A-type La2O3, Ni-for-La substitution (Ni_La), spin magnetic moments of 3 and 2 μB in charge states 0 and -1, respectively
functional: r2SCAN
remark: the carrier changes its orbital on the way; from an extrapolated curve; such barriers missed their lab check, and real ones can be far lower
classical capture barrier from the configuration-coordinate curves (electron capture at charge 0): 0.71 eV

wurtzite AlN (P63mc), Sr on Al's site, net spin 2 μB at charge +1 and 1 μB at charge 0
functional: DD-r²SCAN
remark: from an extrapolated curve; such barriers missed their lab check, and real ones can be far lower
classical capture barrier from the configuration-coordinate curves (hole capture at charge 0): 0.07 eV

diamond cubic Si (Fd-3m), Au–Cr complex (Au_Si–Cr_i), spin magnetic moments of 2 and 3 μB in charge states +1 and 0, respectively
functional: HISS
remark: may be a broken-symmetry spin state; from an extrapolated curve; such barriers missed their lab check, and real ones can be far lower
classical capture barrier from the configuration-coordinate curves (electron capture at charge +1): 2.47 eV
classical capture barrier from the configuration-coordinate curves (hole capture at charge 0): 0.22 eV

m-HfO2, W–H complex (W_Hf–H_i), spin magnetic moments of 1 and 0 μB in charge states -2 and -3, respectively
functional: DD-r²SCAN
remark: such barriers missed their lab check, and real ones can be far lower
classical capture barrier from the configuration-coordinate curves (electron capture at charge -2): 0.00 eV
Marcus capture barrier (electron capture at charge -2): 0.00 eV

rutile TiO2, Ti vacancy (V_Ti), net spin moment: 1 μB for charge -1, 0 μB for charge -2, metastable defect configuration for charge -2
functional: HSE06
remark: one charge is never the lowest (negative U); depends on the cell's size; the host also self-traps holes; from an extrapolated curve; such barriers missed their lab check, and real ones can be far lower
classical capture barrier from the configuration-coordinate curves (hole capture at charge -2): 0.00 eV

rock-salt MgO, Pd-for-Mg substitution (Pd_Mg), spin magnetic moments of 1 and 2 μB in charge states +1 and 0, respectively
functional: HISS
remark: such barriers missed their lab check, and real ones can be far lower
classical capture barrier from the configuration-coordinate curves (electron capture at charge +1): 1.61 eV
Marcus capture barrier (electron capture at charge +1): 1.97 eV
Marcus capture barrier (hole capture at charge 0): 0.15 eV

corundum (Al2O3), Ni interstitial (Ni_i), spin magnetic moments of 2 and 1 μB in charge states +2 and +1, respectively
functional: HISS
remark: from an extrapolated curve; such barriers missed their lab check, and real ones can be far lower
classical capture barrier from the configuration-coordinate curves (electron capture at charge +2): 1.32 eV

C (Fd-3m), Ge–H complex (Ge_C–H_i), net spin moment: 1 μB for charge 0, 0 μB for charge -1, metastable defect configuration for charge 0
functional: HISS
remark: the pair isn't bound at some charges; such barriers missed their lab check, and real ones can be far lower
classical capture barrier from the configuration-coordinate curves (electron capture at charge 0): 1.76 eV

wurtzite GaN (P63mc), vacancy–F complex (V_Ga–F_i), spin magnetic moments of 2 and 1 μB in charge states 0 and -1, respectively
functional: r2SCAN
remark: the same atoms are lower as another defect; the spin is unsure; from an extrapolated curve; such barriers missed their lab check, and real ones can be far lower
classical capture barrier from the configuration-coordinate curves (electron capture at charge 0): 0.57 eV
classical capture barrier from the configuration-coordinate curves (hole capture at charge -1): 0.45 eV

wurtzite ZnO (P63mc), N on O's site next to interstitial H, net spin 1 μB at charge +1 and 0 μB at charge 0, in a metastable form at charge +1
functional: DD-r²SCAN
remark: the carrier changes its orbital on the way; one vibration describes it poorly; such barriers missed their lab check, and real ones can be far lower
classical capture barrier from the configuration-coordinate curves (electron capture at charge +1): 0.93 eV

zinc-blende GaP (F-43m), Ga on P's site, net spin 3 μB at charge +1 and 2 μB at charge 0
functional: HISS
remark: the spin is unsure; from an extrapolated curve; such barriers missed their lab check, and real ones can be far lower
classical capture barrier from the configuration-coordinate curves (electron capture at charge +1): 1.35 eV

zinc-blende GaAs, Sn–vacancy complex (Sn_Ga–V_Ga), spin magnetic moments of 1 and 0 μB in charge states -1 and -2, respectively
functional: r2SCAN
remark: depends on the cell's size; such barriers missed their lab check, and real ones can be far lower
classical capture barrier from the configuration-coordinate curves (electron capture at charge -1): 0.22 eV
Marcus capture barrier (electron capture at charge -1): 0.63 eV
Marcus capture barrier (hole capture at charge -2): 0.19 eV

cubic Sc2O3, Al-for-Sc substitution (Al_Sc), 6-fold O-coordinated Sc site, mean distance 2.12 Å, total magnetic moment 0 μB for q = 0 and 1 μB for q = -1
functional: DD-r²SCAN
remark: from an extrapolated curve; such barriers missed their lab check, and real ones can be far lower
classical capture barrier from the configuration-coordinate curves (electron capture at charge 0): 0.11 eV
Marcus capture barrier (electron capture at charge 0): 0.11 eV

rutile SnO2 (P42/mnm), S-for-O substitution (S_O), spin magnetic moments of 1 and 0 μB in charge states +1 and 0, respectively
functional: HSE06
remark: one charge is never the lowest (negative U); such barriers missed their lab check, and real ones can be far lower
classical capture barrier from the configuration-coordinate curves (electron capture at charge +1): 0.29 eV
Marcus capture barrier (electron capture at charge +1): 0.26 eV
classical capture barrier from the configuration-coordinate curves (hole capture at charge 0): 0.02 eV
Marcus capture barrier (hole capture at charge 0): 0.01 eV

4H-SiC (P63mc), C–F complex (C_Si–F_C), hk pair with h on the Si sublattice and k on the C sublattice, net magnetic moment 1 μB when the charge is 0 and 0 μB when it is -1
functional: r2SCAN
remark: such barriers missed their lab check, and real ones can be far lower
classical capture barrier from the configuration-coordinate curves (electron capture at charge 0): 0.07 eV
Marcus capture barrier (electron capture at charge 0): 0.08 eV
Marcus capture barrier (hole capture at charge -1): 2.17 eV

ZnGaInO4 (P2/m), Al–vacancy complex (Al_Zn–V_Ga), cation-ordered cell, M = 1 μB at charge -1, M = 0 μB at charge -2
functional: HSE06
remark: one charge is never the lowest (negative U); the same atoms are lower as another defect; the carrier changes its orbital on the way; from an extrapolated curve; such barriers missed their lab check, and real ones can be far lower
classical capture barrier from the configuration-coordinate curves (hole capture at charge -2): 0.06 eV

alpha-quartz SiO2 (P3221), Ge on Si's site next to interstitial H, net spin 1 μB at charge 0 and 0 μB at charge -1
functional: HISS
remark: it has rearranged away from the named sites; one charge is never the lowest (negative U); such barriers missed their lab check, and real ones can be far lower
classical capture barrier from the configuration-coordinate curves (electron capture at charge 0): 0.94 eV
Marcus capture barrier (electron capture at charge 0): 0.46 eV
Marcus capture barrier (hole capture at charge -1): 1.60 eV

ordered Hf0.5Zr0.5O2 (Pc), C-for-O substitution (C_O), O position, neighbour shell 1 Hf + 2 Zr averaging 2.11 Å, spin moment 0 μB at q = 0, 1 μB at q = -1, metastable at q = -1
functional: HISS
remark: one charge is never the lowest (negative U); a lower electronic state was found; one vibration describes it poorly; from an extrapolated curve; such barriers missed their lab check, and real ones can be far lower
classical capture barrier from the configuration-coordinate curves (electron capture at charge 0): 0.08 eV

monoclinic ZrO2, Ba-for-Zr substitution (Ba_Zr), spin magnetic moments of 1 and 0 μB in charge states -1 and -2, respectively
functional: HSE06
remark: one charge is never the lowest (negative U); the host also self-traps holes; from an extrapolated curve; such barriers missed their lab check, and real ones can be far lower
classical capture barrier from the configuration-coordinate curves (hole capture at charge -2): 0.02 eV

ceria (CeO2) (Fm-3m), Sc-for-Ce substitution (Sc_Ce), spin magnetic moments of 1 and 0 μB in charge states 0 and -1, respectively
functional: HSE06
remark: from an extrapolated curve; such barriers missed their lab check, and real ones can be far lower
classical capture barrier from the configuration-coordinate curves (electron capture at charge 0): 0.27 eV
Marcus capture barrier (electron capture at charge 0): 0.46 eV
classical capture barrier from the configuration-coordinate curves (hole capture at charge -1): 0.02 eV
Marcus capture barrier (hole capture at charge -1): 0.05 eV

beta-Si3N4, Mg–Si complex (Mg_Si–Si_N), 3-fold Si-coordinated N site, mean distance 1.73 Å, total magnetic moment 0 μB for q = +1 and 1 μB for q = 0
functional: HISS
remark: from an extrapolated curve; such barriers missed their lab check, and real ones can be far lower
classical capture barrier from the configuration-coordinate curves (electron capture at charge +1): 1.29 eV

argutite (GeO2), Co-for-Ge substitution (Co_Ge), spin magnetic moments of 1 and 0 μB in charge states 0 and -1, respectively
functional: DD-r²SCAN
remark: a lower electronic state was found; such barriers missed their lab check, and real ones can be far lower
classical capture barrier from the configuration-coordinate curves (electron capture at charge 0): 2.33 eV
classical capture barrier from the configuration-coordinate curves (hole capture at charge -1): 0.24 eV
Marcus capture barrier (hole capture at charge -1): 0.22 eV

beta-Ga2O3 (C2/m), Se-for-O substitution (Se_O), 4-fold Ga-coordinated O site, mean distance 2.01 Å, total magnetic moment 0 μB for q = +4 and 1 μB for q = +3, metastable configuration for q = +3
functional: HSE06
remark: it has rearranged away from the named sites; one charge is never the lowest (negative U); an unsure charge correction; the host also self-traps holes; such barriers missed their lab check, and real ones can be far lower
classical capture barrier from the configuration-coordinate curves (hole capture at charge +3): 0.01 eV

zinc-blende ZnSe (F-43m), As-for-Se substitution (As_Se), spin magnetic moments of 1 and 0 μB in charge states 0 and -1, respectively
functional: HISS
remark: the carrier changes its orbital on the way; from an extrapolated curve; such barriers missed their lab check, and real ones can be far lower
classical capture barrier from the configuration-coordinate curves (hole capture at charge -1): 0.10 eV